First-principles data

| crystal | symmetry | case | method | remark | result |
|---|---|---|---|---|---|
| Mo(110) with one threefold-site O atom per two top-layer Mo atoms (2×1 periodicity) | - | C atom (bonded to 2 H, C and S) of intact adsorbed BuSH, areal coverage of 0.89 per square nanometer | PBEsol ΔSCF on r²SCAN+rVV10 geometries | not checked against measurements; at best metastable, as a reacted form is lower | core-level C 1s binding-energy shift (relative to C bonded to 2 H, C and S in gaseous BuSH, after adding the adsorbate-free surface's work function) -0.92 eV |
| SiO2 on 4H-SiC(11-20) | - | added C atom (bonded to 1 C at 1.47 Å and 3 Si at 1.70 to 2.06 Å; 6.5 Å into the 4H-SiC from the interface) at interstitial C (charge -2; 6.5 Å into the 4H-SiC from the interface) in a stack | r²SCAN ΔSCF on HSE06 geometries | atoms' shifts narrowly missed their lab check; one small model of the interface | C 1s BE shift (reference: mean peak position inside defect-free 4H-SiC) -2.65 eV |
| α-cristobalite SiO2(101) surface with 4.9 single silanol groups per nm² | - | C atom (in C7H11NZr; bonded to H, 2 C and Zr; one of 5 alike) of the adsorbed product of the step O-Zr(C5H5)(NMe2)2* + H → O-Zr(C5H5)(NMe2)* + HNMe2 (earlier: ZrCp(NMe2)3 binds at O-H and loses NMe2 as HNMe2), areal coverage of 0.61 per square nanometer | PBEsol ΔSCF on r²SCAN+rVV10 geometries | not checked against measurements; the product may have lower forms | core-level C 1s binding-energy shift (relative to C bonded to H, 2 C and Zr in gaseous ZrCp(NMe2)3) -0.18 eV |
| clean Ru(0001) | - | C atom (in C8H8O2Ru; bonded to O and Ru, and to 3 Ru of the surface; one of 2 alike) of reacted tricarbonyl(1,3-cyclohexadiene)ruthenium (split into C8H8O2Ru (on Ru) and CO (on Ru)), areal coverage of 0.99 per square nanometer | r²SCAN ΔSCF on r²SCAN+rVV10 geometries | not checked against measurements; other products may be lower | core-level C 1s binding-energy shift (relative to C bonded to O and Ru in gaseous Ru(chd)(CO)3, after adding the adsorbate-free surface's work function) -2.75 eV; initial-state part of the C 1s shift (relative to C bonded to O and Ru in gaseous Ru(chd)(CO)3, after adding the adsorbate-free surface's work function) 0.41 eV; final-state (screening) part of the C 1s shift (relative to C bonded to O and Ru in gaseous Ru(chd)(CO)3, after adding the adsorbate-free surface's work function) -3.16 eV |
| β-Si3N4 (0001) facet functionalized with NH2 at 6.0/nm² and NH at 6.0/nm² | - | C atom (in C8H8O2Ru; bonded to H, 2 C and Ru; C-C 1.42 to 1.43 Å, C-Ru 2.16 Å; one of 2 alike) of the adsorbed product of the step Ru(chd)(CO)3 → Ru(chd)(CO)2* + CO (chd = 1,3-cyclohexadiene), areal coverage of 0.67 per square nanometer | PBEsol ΔSCF on r²SCAN+rVV10 geometries | not checked against measurements; the product may have lower forms | core-level C 1s binding-energy shift (relative to C bonded to H, 2 C and Ru in gaseous Ru(chd)(CO)3, 1.43, 1.51 and 2.22 Å from its heavy neighbours) -1.31 eV |
| ZrO2(-111) (monoclinic, clean surface) | - | C atom (in C9H24HfN3; bonded to 2 H, N and C; one of 3 alike) of the adsorbed product of the step Hf(NEtMe)4 → Hf(NEtMe)3* + NEtMe*, areal coverage of 0.75 per square nanometer | PBEsol ΔSCF on r²SCAN+rVV10 geometries | not checked against measurements; the product may have lower forms | E_B(C 1s) − E_B(C 1s of C bonded to 2 H, N and C in gas-phase Hf(NEtMe)4) -0.10 eV |
| hydroxylated m-HfO2(-111) slab with 2.3 singly coordinated and 2.3 bridge-bonded OH groups per nm² of surface | - | C atom (bonded to 3 H and Ga; C-Ga 1.97 Å) of intact adsorbed GaMe3, areal coverage of 0.76 per square nanometer | HSE06 ΔSCF on r²SCAN+rVV10 geometries | not checked against measurements | E_B(C 1s) − E_B(C 1s, C bonded to 3 H and Ga in gas-phase GaMe3) -1.25 eV |
| rutile tin dioxide | P42/mnm, #136 | C substituting for O, charge +4, atom: C with 3 O at 1.43 to 1.45 Å and 1 Sn at 2.35 Å, part of the defect | PBEsol ΔSCF on r²SCAN geometries | such values missed their lab check; metastable, as the same atoms form a lower defect; a lower, rearranged state exists | C 1s XPS chemical shift vs. C on the O site (q = +2) 1.41 eV |
| clean (100) surface of silicon with p(2×2) ordering of buckled dimers | - | C atom (bonded to H and 2 C, and to Si of the surface; one of 4 alike) of intact adsorbed benzene, areal coverage of 0.85 per square nanometer | PBEsol ΔSCF on r²SCAN+rVV10 geometries | not checked against measurements | core-level C 1s binding-energy shift (relative to C bonded to H and 2 C in gaseous C6H6) -1.05 eV |
| clean (010) face of orthorhombic NiSi (Pnma, shortest axis b) | - | C atom (bonded to H, C and S, and to Si of the surface) of intact adsorbed thiophene, areal coverage of 0.89 per square nanometer | RPBE ΔSCF on r²SCAN+rVV10 geometries | not checked against measurements; the thin slab distorts; the surface is metastable, as it has a lower form | core-level C 1s binding-energy shift (relative to C bonded to H, C and S in gaseous thiophene, after adding the adsorbate-free surface's work function) -1.25 eV |
| clean Rh(111) | - | C atom (bonded to 3 H and C; one of 2 alike) of intact adsorbed acetone, areal coverage of 1.01 per square nanometer | RPBE ΔSCF on r²SCAN+rVV10 geometries | not checked against measurements | core-level C 1s binding-energy shift (relative to C bonded to 3 H and C in gaseous acetone, after adding the adsorbate-free surface's work function) -2.14 eV |
| pristine am-InGaZnO4 surface | - | C atom (in C9H17N2Zr; bonded to H, 2 C and Zr; one of 5 alike) of reacted ZrCp(NMe2)3 (split into C9H17N2Zr (on O and Zn) and C2H6N (on Ga)), areal coverage of 0.86 per square nanometer | HSE06 ΔSCF on r²SCAN+rVV10 geometries | not checked against measurements; one small patch, and a learned potential made the glass; other products may be lower | core-level C 1s binding-energy shift (relative to C bonded to H, 2 C and Zr in gaseous ZrCp(NMe2)3) 1.48 eV |